First-principles data

r²SCAN gives Mg2CdZnS4 (space group I-42m) an elastic constant (C11) of 82.8 GPa, an elastic constant (C12) of 56.3 GPa, an elastic constant (C13) of 55.5 GPa, an elastic constant (C33) of 78.6 GPa, an elastic constant (C44) of 33.1 GPa and an elastic constant (C66) of 33.5 GPa.

r²SCAN+rVV10 and r²SCAN gives BaAg2SiSe4 (space group I222) an elastic constant (C11) of 99.3 GPa, an elastic constant (C12) of 46.8 GPa, an elastic constant (C13) of 33.5 GPa, an elastic constant (C22) of 53.4 GPa, an elastic constant (C23) of 26.1 GPa and an elastic constant (C33) of 52.4 GPa.

r²SCAN and HSE06 predicts that Gd11Y5O24 (space group C2) has an elastic constant (C11) of 229 GPa, an elastic constant (C12) of 110 GPa, an elastic constant (C13) of 92.1 GPa, an elastic constant (C22) of 210 GPa, an elastic constant (C23) of 110 GPa and an elastic constant (C33) of 229 GPa.

r²SCAN gives Ga3AsS3 (space group Cm) an elastic constant (C46) of 3.7 GPa.

r²SCAN+rVV10 and r²SCAN predicts that In5P3S3 (space group Pmm2) has an elastic constant (C11) of 94.3 GPa, an elastic constant (C12) of 14.5 GPa, an elastic constant (C13) of 31.5 GPa, an elastic constant (C22) of 85.2 GPa, an elastic constant (C23) of 30.5 GPa and an elastic constant (C33) of 55.7 GPa.

r²SCAN gives K2GeF6 (space group P6_3mc) an elastic constant (C11) of 51.7 GPa, an elastic constant (C12) of 19.5 GPa, an elastic constant (C13) of 17.6 GPa, an elastic constant (C33) of 45.9 GPa and an elastic constant (C44) of 14.2 GPa.

r²SCAN gives ordered Cd0.5Zn0.5S (space group Pmn2_1) an elastic constant (C11) of 99.0 GPa, an elastic constant (C12) of 55.9 GPa, an elastic constant (C13) of 43.4 GPa, an elastic constant (C22) of 109 GPa, an elastic constant (C23) of 47.2 GPa and an elastic constant (C33) of 111 GPa.

r²SCAN predicts that BaGaAlO4 (space group C2) has an elastic constant (C44) of 50.2 GPa, an elastic constant (C55) of 47.8 GPa, an elastic constant (C66) of 31.7 GPa, an elastic constant (C15) of 15.4 GPa, an elastic constant (C25) of -2.9 GPa and an elastic constant (C35) of 6.1 GPa.

r²SCAN predicts that CaBiO3 (space group R3) has an elastic constant (C11) of 202 GPa, an elastic constant (C12) of 102 GPa, an elastic constant (C13) of 83.0 GPa, an elastic constant (C33) of 133 GPa, an elastic constant (C44) of 53.4 GPa and an elastic constant (C14) of 0.5 GPa.

r²SCAN predicts that MgZnSi2As4 (space group I-4) has an elastic constant (C11) of 110 GPa, an elastic constant (C12) of 49.5 GPa, an elastic constant (C13) of 55.4 GPa, an elastic constant (C33) of 99.0 GPa, an elastic constant (C44) of 52.5 GPa and an elastic constant (C66) of 47.3 GPa.

r²SCAN gives NaAs (space group P2_12_12_1) an elastic constant (C11) of 49.8 GPa, an elastic constant (C12) of 17.8 GPa, an elastic constant (C13) of 16.9 GPa, an elastic constant (C22) of 38.0 GPa, an elastic constant (C23) of 16.5 GPa and an elastic constant (C33) of 42.6 GPa.

PBEsol+U predicts that Ba5Ir2O10 (space group C2221) has an elastic constant (C11) of 115 GPa, an elastic constant (C12) of 58.6 GPa, an elastic constant (C13) of 72.7 GPa, an elastic constant (C22) of 98.8 GPa, an elastic constant (C23) of 58.4 GPa and an elastic constant (C33) of 210 GPa.

r²SCAN gives Cu3POSe3 (space group Cm) an elastic constant (C46) of -8.8 GPa.

r²SCAN gives BaSrZn2F8 (space group I-4) an elastic constant (C11) of 87.6 GPa, an elastic constant (C12) of 56.6 GPa, an elastic constant (C13) of 46.4 GPa, an elastic constant (C33) of 83.0 GPa, an elastic constant (C44) of 18.4 GPa and an elastic constant (C66) of 23.1 GPa.

r²SCAN predicts that ordered Ge0.4375Si0.5625 (space group Pm) has an elastic constant (C11) of 150 GPa, an elastic constant (C12) of 53.8 GPa, an elastic constant (C13) of 53.6 GPa, an elastic constant (C22) of 180 GPa, an elastic constant (C23) of 25.6 GPa and an elastic constant (C33) of 179 GPa.

r²SCAN+rVV10 and r²SCAN gives CuH10C10P2O2I (space group C2) an elastic constant (C44) of 3.4 GPa, an elastic constant (C55) of 4.5 GPa, an elastic constant (C66) of 8.8 GPa, an elastic constant (C15) of -4.8 GPa, an elastic constant (C25) of -1.1 GPa and an elastic constant (C35) of -0.7 GPa.